DFT results

According to r2SCAN with semicore states, a Zn atom (bonded to 4 O at 1.92 to 2.02 Å) (the higher in coupling of 2 such) in amorphous ternary oxide containing gallium and zinc in a mole ratio of 1 to 5 (quenched structure 5, no defects) (remark: such values missed their lab check; a learned potential made the glass; the sign means little, as η is near 1) has a QCC C_Q for Zn-67 of -12.1 MHz.